Relaxed structures from a DFT study of the aqueous oxidation of the Si-P bond of SiH2(OH)-PH2 (a cluster model of phosphorus-doped silicon) by H2SO5; 3 further explicit waters, its parts already together, multistep oxidation

They can include metastable forms and fragments. Learned potentials proposed many of the starting structures.

The reactants' complex (13 H, 9 O, 1 P, 1 S and 1 Si atoms, singlet), relaxed in B3LYP-D4 in a continuum of water:
25
pbc="F F F"
O 1.356 1.001 1.27
Si 2.884 0.588 0.731
P 2.94 -0.23 -1.372
O -0.815 0.172 -1.661
O -2.243 0.268 -1.808
S -2.997 -0.614 -0.622
O -2.51 -1.977 -0.762
O -4.374 -0.396 -0.995
O -2.6 0.009 0.642
O -0.212 2.455 -0.356
O -0.132 -2.819 0.504
O -0.425 -0.742 1.933
H 0.818 1.619 0.704
H 3.768 1.777 0.784
H 3.355 -0.449 1.676
H 1.822 -1.089 -1.189
H 2.187 0.843 -1.922
H -0.598 1.032 -1.202
H 0.303 -0.061 1.709
H -0.972 2.88 0.074
H 0.205 3.147 -0.895
H 0.632 -2.743 -0.09
H -0.918 -2.651 -0.062
H -0.204 -1.611 1.409
H -1.27 -0.408 1.501

The products' complex (13 H, 9 O, 1 P, 1 S and 1 Si atoms, singlet), relaxed in B3LYP-D4 in a continuum of water:
25
pbc="F F F"
O 2.748 -0.023 -0.846
Si 2.434 0.696 0.617
P -1.768 2.891 -0.625
O -0.773 1.767 -0.864
O 0.131 -2.843 0.945
S -1.003 -2.264 1.667
O -1.572 -3.126 2.681
O -0.439 -1.026 2.49
O -2.017 -1.718 0.743
O 0.861 -1.94 -1.603
O -1.315 -0.67 -1.536
O 0.819 0.676 0.952
H 2.926 0.539 -1.618
H 3.057 -0.133 1.662
H 2.943 2.084 0.573
H -3.032 2.444 -0.207
H -1.343 3.792 0.363
H -1.131 0.309 -1.339
H -1.651 -1.065 -0.666
H 1.588 -1.302 -1.419
H 0.7 -2.376 -0.736
H -0.39 -1.143 -1.676
H 0.193 1.132 0.321
H 0.041 -0.37 1.889
H -2.007 3.669 -1.768

An intermediate (13 H, 9 O, 1 P, 1 S and 1 Si atoms, singlet), relaxed in B3LYP-D4 in a continuum of water:
25
pbc="F F F"
O -0.265 0.856 -2.841
Si 1.283 0.34 -2.746
P 2.223 1.268 -0.865
O 1.412 0.989 0.413
O -2.406 0.275 1.586
S -2.19 1.034 0.356
O -0.97 2.013 0.602
O -3.289 1.912 0.013
O -1.784 0.146 -0.755
O 1.032 -1.367 1.379
O -0.539 -0.776 3.299
O -0.566 -2.28 -0.394
H -0.891 0.623 -2.107
H 2.04 0.851 -3.905
H 1.425 -1.121 -2.563
H 2.377 2.653 -1.073
H 3.55 0.808 -0.746
H -0.062 1.56 0.548
H -1.103 -1.465 -0.542
H 0.439 -1.186 2.204
H 1.253 -0.448 0.996
H -1.271 -0.396 2.757
H -0.923 -1.54 3.758
H -1.186 -2.944 -0.053
H 0.413 -1.807 0.681

An intermediate (13 H, 9 O, 1 P, 1 S and 1 Si atoms, singlet), relaxed in B3LYP-D4 in a continuum of water:
25
pbc="F F F"
O -0.413 -1.9 2.511
Si -0.37 -1.152 1.03
P -1.98 0.56 2.323
O -2.419 1.912 1.528
O 2.055 -3.448 -1.371
S 1.613 -2.126 -0.982
O 2.745 -1.255 -0.585
O 0.758 -1.462 -1.974
O 0.744 -2.325 0.302
O 0.486 1.26 -2.066
O -2.074 1.755 -1.072
O 2.579 1.28 -0.649
H 0.151 -2.685 2.597
H 0.434 0.07 0.866
H -1.525 -1.327 0.136
H -1.454 1.1 3.52
H -3.202 0.086 2.863
H -2.261 1.842 0.535
H 2.673 0.249 -0.58
H -1.159 1.594 -1.399
H 0.503 0.275 -2.165
H 2.4 1.621 0.247
H -2.6 1.022 -1.428
H 1.723 1.426 -1.226
H 0.591 1.625 -2.96

An intermediate (13 H, 9 O, 1 P, 1 S and 1 Si atoms, singlet), relaxed in B3LYP-D4 in a continuum of water:
25
pbc="F F F"
O -0.362 -1.776 2.539
Si -0.38 -0.952 1.098
P -1.983 0.542 2.281
O -2.473 1.85 1.48
O 1.952 -3.466 -1.315
S 1.56 -2.126 -0.973
O 2.867 -1.329 -0.738
O 0.74 -1.421 -1.944
O 0.85 -2.149 0.373
O 0.366 1.352 -2.025
O -2.187 1.75 -1.088
O 2.689 1.163 -0.604
H 0.221 -2.551 2.586
H 0.475 0.231 0.894
H -1.42 -1.232 0.093
H -1.503 1.079 3.492
H -3.164 -0.077 2.749
H -2.341 1.794 0.471
H 2.758 -0.273 -0.663
H -1.263 1.614 -1.415
H 0.429 0.38 -2.147
H 2.541 1.439 0.315
H -2.698 1.013 -1.456
H 1.863 1.414 -1.091
H 0.463 1.733 -2.911

An intermediate (13 H, 9 O, 1 P, 1 S and 1 Si atoms, singlet), relaxed in B3LYP-D4 in a continuum of water:
25
pbc="F F F"
O -0.108 -1.067 -1.77
Si 0.185 0.156 -2.815
P -0.101 2.173 -1.719
O -0.572 2.047 -0.222
O 1.015 0.921 1.378
S 2.008 0.105 0.58
O 2.118 0.728 -0.756
O 1.421 -1.275 0.396
O 3.279 0.025 1.286
O -2.337 -1.564 -0.186
O -0.646 -0.032 3.331
O -0.678 -2.014 1.716
H 0.511 -1.222 -0.999
H -0.901 0.129 -3.816
H 1.519 0.192 -3.44
H -1.128 2.912 -2.324
H 1.032 2.994 -1.831
H 0.075 1.586 0.456
H 0.191 -1.775 1.239
H -1.671 -1.332 -0.873
H -2.854 -0.755 -0.045
H -0.216 -0.209 4.182
H 0.037 0.412 2.771
H -0.765 -1.295 2.446
H -1.414 -1.841 1.015

An intermediate (13 H, 9 O, 1 P, 1 S and 1 Si atoms, singlet), relaxed in B3LYP-D4 in a continuum of water:
25
pbc="F F F"
O 0.212 0.272 -2.19
Si 0.425 1.881 -2.067
P -0.039 2.567 0.093
O 1.08 2.311 1.162
O -0.194 -1.493 2.632
S -1.22 -1.908 1.664
O -0.492 -2.807 0.58
O -2.225 -2.785 2.234
O -1.775 -0.752 0.948
O 1.855 -0.005 1.727
O -2.151 -0.659 -1.742
O 1.484 -1.59 -0.55
H -0.724 -0.119 -2.077
H -0.527 2.687 -2.862
H 1.841 2.227 -2.283
H -1.265 2.02 0.515
H -0.241 3.955 0.095
H 1.387 1.33 1.379
H 1.108 -0.949 -1.194
H 1.125 -0.528 2.155
H 2.598 0.005 2.351
H -2.302 -1.548 -2.099
H -2.1 -0.771 -0.761
H 0.287 -2.312 0.123
H 1.852 -1.029 0.166
